DFT results

Crystal; Symmetry; System; Functional; Result
bixbyite In2O3; Ia-3; Al on In's site next to N on O's site, charge 0, C1 symmetry, atom: the defect's Al, with 5 O and 1 N as neighbours; r²SCAN; "ωE (stiffest axis, all other atoms clamped) 406 1/cm; Einstein wavenumber along the intermediate principal axis (all other atoms fixed) 345 1/cm; lowest principal Einstein frequency of the atom with the rest of the lattice held fixed 308 1/cm"
m-zirconia; -; complex formed by a Ta atom occupying a Zr lattice site and a N atom occupying an O lattice site, charge -1, at a 4-fold site of O, C1 symmetry, atom: the defect's N, with 1 Ta, 3 Zr and 1 O as neighbours; RPBE at r²SCAN's lattice; ωE (stiffest axis, all other atoms clamped) 631 1/cm